| Compound | System | Method | Remark | Smallest-magnitude principal value of the ⁴⁷Ti hyperfine tensor [MHz] | Intermediate-magnitude principal value of the ⁴⁷Ti hyperfine tensor [MHz] | ⁴⁷Ti principal hyperfine coupling constant (largest in magnitude) [MHz] | a$_{iso}$^core(⁴⁷Ti) [MHz] |
|---|---|---|---|---|---|---|---|
| rutile titanium dioxide | F-for-O substitution (F$_{\mathrm{O}}$), charge 0, spin 1/2, about Cs symmetry, nucleus: Ti with 6 O at 1.91 to 2.03 Å, 3.54 Å from the atom with the most spin | hybrid DFT (HSE06) | hardly checked against measurements for such a metal; much of the isotropic part may be the PAW potential's error; the orbital term is left out, and may be large | -2.83 | -2.85 | -4.14 | 1.08 |